We ran DFT (r2SCAN) on a free-standing 2D crystal of ZrSeTe and found that its in-plane ⟨Y2D⟩ is 55.39 N/m.
When HgSnBi₂ (R3m, #160) is calculated with DFT (PBE), the DOS near EF (about ±0.2 eV) is 0.281 states/eV per atom and the average electron speed at the Fermi level is 5.159 10⁵ m/s.